At the r2SCAN+rVV10 level, a loss peak (mostly the umbrella of CH3 bonded to Si) in the infrared difference spectrum (after less before, reacting groups only, field normal to the surface, 20 cm-1 line width) of the step O-SiMe3* + MgCp2 → O-Mg(C5H5)* + Si(C5H5)Me3 (earlier: SiMe3(NMe2) binds at O-H and loses NMe2 as HNMe2) on (101) surface of α-cristobalite SiO2 with 4.9 Q³ silanols/nm² (A_cell = 1.6 nm²) (remark: not checked against measurements; the product may have lower forms) shows an infrared intensity lost (per cell, as that of one line of the same height) of 15 km/mol.
At the PBEsol ΔSCF on r2SCAN+rVV10 geometries level, a surface Co atom (bonded to 7 Si, and to Mo of the adsorbate; 0.7 Å below the adsorbate-free surface's top heavy atom) beside intact adsorbed MoCl5 on pristine CoSi2(111) terminated by a complete Si–Co–Si triple layer (surface concentration Γ = 0.91 nm⁻²) (remark: its lab check passed, but had no case like this; at best metastable, as a reacted form is lower) shows a core-level Co 2p3/2 binding-energy shift (relative to the substrate's own line) of 0.02 eV.
At the HSE06-D3(BJ)//r2SCAN+rVV10 level, the etch step *GaF3 + HCl(g) → *GaF3-Cl + H (on 1 O), where Cl is shared with Ga (HCl splitting its H-Cl bond) on fluorinated β-Ga2O3(010) with surface densities of 2.9 nm⁻² terminal F and 8.7 nm⁻² bridging F (1.37 nm² slab model) (remark: not checked against measurements; the surface is metastable, as it has a lower form) shows an activation barrier (from the adsorbed state) of 1.50 eV and a transition-state energy (relative to the separated reactants) of 0.88 eV.
At the r2SCAN+rVV10 level, a Ge dangling bond (backed by three Ge) near the interface of HfO2 on Ge(001) (0.7 Å into the Ge from interface 2, the lower (001) face of Ge against HfO2, total charge 0, reaction: among the atoms of Ge• + HCl, a step that breaks Ge-Ge, Hf-O and O-H and forms Ge-H and Hf-Cl) (remark: one path at one site in one model; the end is hardly a minimum; the products have a lower arrangement; not checked against measurements) shows an energy of the final state relative to the neutral dangling bond alone and HCl in the gas of 0.14 eV.
According to r2SCAN with HSE06 band edges, a lanthanum-for-indium substitution in cubic ordered In0.25Al0.75As (P-43m) (ordered alloy, at the chemical-potential limit that minimizes the defect formation energy, μ_La = -3.61 eV and μ_In = -0.74 eV referenced to the elements) (remark: the defect may not keep this charge in a larger cell; not checked against measurements) has a formation energy with Fermi level at valence band top (charge -1) of 5.13 eV.
According to RPBE ΔSCF on r2SCAN+rVV10 geometries, a C atom (in C4H9S; bonded to 2 H and 2 C; one of 2 alike) of reacted BuSH (split into C4H9S (on Mo) and H (on Mo)) on Mo(110), with half a layer of O in threefold hollows (2×1) (coverage 0.89 per nm²) (remark: not checked against measurements; other products may be lower; the hole is probably overscreened in this small cell) has a core-level C 1s binding-energy shift (relative to C bonded to 2 H and 2 C in gaseous BuSH, the lower in binding energy of 2 such, after adding the adsorbate-free surface's work function) of -0.95 eV.
At the HSE06 ΔSCF on r2SCAN+rVV10 geometries level, a C atom (in C4H12GaN2; bonded to 3 H and N; C-N 1.44 Å; one of 2 alike) of the adsorbed product of the step O-H* + Ga(NMe2)3 → O-Ga(NMe2)2* + HNMe2 on hydroxylated wurtzite ZnO(0001) (5.6 bridging OH/nm²) (surface concentration Γ = 0.92 nm⁻²) (remark: its lab check passed, but had no case like this; the slab has an unscreened polarization field; the slab's own field lowers the top's lines by roughly 0.2 eV against the substrate's; the product may have lower forms) shows a core-level C 1s binding energy (from the vacuum level of the adsorbate-free surface, calibrated to one measured line) of 288.47 eV.
According to LAK on r2SCAN geometries, an O atom (bonded to 1 In, 1 Ga and 1 Zn; 3.28 Å from the defect) at an O vacancy holding one H (charge -1; as H on metal; the missing O was bonded to 1 In, 1 Ga and 2 Zn; nearest metals Zn at 1.9 Å, Zn at 2.0 Å, Ga at 2.0 Å, In at 2.2 Å and Zn at 2.8 Å) in a-InGaZnO (In:Ga:Zn = 1:3:6) (remark: such values missed their lab check; a learned potential made the glass; it may ionize in a larger cell; metals trap two of the electrons, and in HSE06 such forms are almost never as stable as charge +1) has a quadrupole coupling C_Q of ¹⁷O of 4.51 MHz.
According to r2SCAN+rVV10, the band of the wag of SH2 bonded to Zn (mixed with the rock of SH2 bonded to Zn; the higher in wavenumber of 2 such; one mode per cell) at the reacting site before the step S-H* + HfCl4 → S-HfCl3* + HCl on sphalerite-type ZnS(110) with a 2:1 mix of molecular and dissociated (SH + H) H2S, totaling one molecule per surface Zn (A_cell = 1.2 nm²) has a harmonic wavenumber of 623 cm-1 and a harmonic wavenumber with D in place of H of 449 cm-1.
At the r2SCAN+rVV10 on rescaled rev-vdW-DF2 geometries level, Mo/Si-terminated tetragonal MoSi2(110) with one Mo atom at 2.3 Å depth replaced by Mg (remark: the same calculation in rev-vdW-DF2 missed its lab check on pure metals) shows a substitution energy (Mg taken from solid Mg, Mo returned to solid Mo) of 3.15 eV and a segregation energy (from the like site 4.6 Å deep, negative if this site is favored) of -0.32 eV.
At the DFT-HSE06 level, the complex formed by a hafnium-for-lanthanum substitution and the lanthanum vacancy in hexagonal lanthanum(III) oxide (P-3m1) (spin-1/2 center with charge -3 and roughly C1 symmetry) (remark: not fully relaxed; probably depends on the cell's size) shows a net spin on all the Hf atoms of 0.01 electrons, a net spin on all the La atoms of 0.51 electrons and a net spin on all the O atoms of 0.48 electrons.
At the r2SCAN+rVV10 level, the ligand transfer F* + SiCl(CH3)3 → Cl* + SiF(CH3)3, which hands Cl to a top Ga atom (originally bonded to 5 F) on 5-coordinated surface site of GaF3 (01-12) (A = 2.01 nm² per surface cell) (remark: the ligand ends on another atom) shows a Cl-Ga distance in the product between the atoms that were meant to bond of 3.88 Å.
At the DFT-PBEsol level, diffusion of the Si vacancy along the coincidence interface of tetragonal WSi2(110) with Ti-terminated TiN(111) (domain-matched at 4:9 surface unit cells, 0.2° twist, TiN carrying strains of 1.2% and 0.4%) (remark: the same calculation in r2SCAN missed its lab check; an idealized interface) shows a migration barrier in the easiest direction minus the bulk's, plus the segregation energy of 0.47 eV.
At the DD-PBE0 on HSE06 geometries level, N on O's site next to Y on Hf's site in HfSiO4 (I41/amd) (charge 0, spin 1, about Cs symmetry, nucleus: Hf with 7 O at 2.04 to 2.30 Å and 1 N at 2.23 Å, 2.23 Å from the atom with the most spin) (remark: the isotropic part lacks core polarization) shows an isotropic ¹⁷⁷Hf hyperfine coupling a of -16.1 MHz and an axial ¹⁷⁷Hf hyperfine coupling b (A∥ = a + 2b) of -0.74 MHz.
According to DFT-HSE06, an O vacancy–F complex in the interface region of SiO2 on Si(001), model no. 3 (in the amorphous SiO2, 1.8 Å away from interface 1) (remark: one site in one model; shallow levels aren't counted; its depth differs with its charge) has a stable charge with the Fermi level at the VBM of Si of 1 e and a stable charge with the Fermi level at the CBM of Si of -1 e.
According to HISS, Al on Hf's site in HfO2 (Pca21) (net spin 1 μB at charge 0 and 0 μB at charge -1) (remark: the same atoms are lower as another defect; such values missed their lab check) has an emission width at 0 K (electron capture at charge 0) of 0.57 eV.
At the DFT-HSE06 level, migration of the zirconium interstitial in cubic boron monoarsenide (path: the lowest for long-range travel, charge 0) (remark: not checked against measurements) shows a lowest principal value of the saddle's elastic dipole less the ground state's orientation average (positive if it expands the crystal) of -2.9 eV, a middle principal value of the saddle's elastic dipole less the ground state's orientation average (positive if it expands the crystal) of 4.5 eV and a highest principal value of the saddle's elastic dipole less the ground state's orientation average (positive if it expands the crystal) of 21.3 eV.
At the r2SCAN + T-matrix level, an arsenic-for-indium substitution in zincblende indium(III) phosphide (defect charge +1, spin magnetic moment 1 μB) (remark: not checked against measurements; the defect's scattering is probably a little low; a charged defect's resonance can depend on the cell's size; leaves out scattering by the defect's spin or reorientation) shows a lowest resonant phonon-scattering frequency (sharp or broad, from the scattering phase shifts) of 2.9 THz.
According to DD-PBE0 on HSE06 geometries, the complex formed by a chlorine-for-carbon substitution and a titanium-for-silicon substitution in 4H-carborundum (4H polytype, charge +2, spin 1/2, on the quasi-cubic site of C and the quasi-cubic site of Si, about Cs symmetry, nucleus: Si with 4 C at 1.82 to 1.91 Å, 3.23 Å from the atom with the most spin, mean of 2 alike) has a net spin on the atom (in its Voronoi cell) of 0.006 electrons.
At the RPBE//rev-vdW-DF2 level, the reaction Rh(chd)* + O* → Rh(cyclo[CH2CHCHCHCHCH])* + OH* on Rh(100) (chd: 1,3-cyclohexadiene) (remark: a lower path, on which other bonds change too, may exist) shows an activation barrier from the separately adsorbed reactants of 0.97 eV.
At the DD-PBE0 on HSE06 geometries level, a silver-for-zirconium substitution in baddeleyite (zirconium oxide) (charge 0, spin 1/2, about C1 symmetry, nucleus: Zr with 7 O at 2.08 to 2.18 Å, 2.08 Å from the atom with the most spin) (remark: a lower, rearranged state exists) shows a quadrupole coupling eQVzz/h of ⁹¹Zr of -41.2 MHz and a net spin on the atom (in its Voronoi cell) of -0.018 electrons.
According to r2SCAN on r2SCAN+rVV10 geometries, a surface Al atom (bonded to 3 N and F; 1.8 Å below the adsorbate-free surface's top heavy atom; one of 2 alike) beside intact adsorbed H2S on AlN(0001), with three F for every four top Al atoms (coverage 1.00 per nm²) (remark: the slab has an unscreened polarization field; a bond of the surface opens) has a Bader charge of Al (ground state) of 2.42 e, a Bader charge of Al (with the core hole, counting its charge) of 2.68 e and a range of the initial-state Al 2p3/2 shifts over the like atoms (highest less lowest) of 0.14 eV.
At the DFT-PBEsol level, CdS (P63mc) (wurtzite structure, in tension along [10-10], other stresses relaxed) shows a true tensile stress (at 1% tensile strain) of 0.50 GPa, a true tensile stress (at 2.5% tensile strain) of 1.29 GPa, a true tensile stress (at 5% tensile strain) of 2.67 GPa, a true tensile stress (at 7.5% tensile strain) of 4.05 GPa, a true tensile stress (at 10% tensile strain) of 5.46 GPa and a true tensile stress (at 12.5% tensile strain) of 6.80 GPa.
According to harmonic transition-state theory on r2SCAN+rVV10//rev-vdW-DF2, the decomposition of Al(CH3)3* to Al(CH3)2* + CH3* on PF3-covered Al/Co-terminated CoAl(110) at 3.3 PF3/nm² (lateral cell area: 0.91 nm²) (remark: the same calculation in rev-vdW-DF2 missed its lab check on clean surfaces' barriers; it may split as it lands; the energy of spin polarization is rev-vdW-DF2's; no saddle, as the path falls straight to the products; the slab's lower magnetic state isn't used; DFT didn't follow the whole path) has a log10 of the forward rate constant in s⁻¹ (200 °C) of 9.7, a log10 of the forward rate constant in s⁻¹ (300 °C) of 10.3 and a log10 of the forward rate constant in s⁻¹ (400 °C) of 10.7.